Task: estimate the r²SCANh result for 1:2 ordered perovskite Ba3CaTa2O9.
Answer: calculated lowest direct bandgap 4.873 eV

Task: estimate the OFR2 result for CoPSe (space group P213).
Answer: calculated lowest direct bandgap 1.276 eV

Task: estimate the DD-RSH-CAM result for monoclinic Rb2PdAsP (space group P21/m, #11) (biaxial ε_∥ = +2.4%, (001) plane).
Answer: calculated lowest direct bandgap 2.346 eV

Q: What does MN12-SX give for tetragonal Ca3In2O6 (space group I4/mmm, #139) (at 6 GPa) (remark: doubtful: the run may have ended in a false, metastable or unconverged electronic or spin state)?
A: The calculated lowest direct bandgap is 3.091 eV.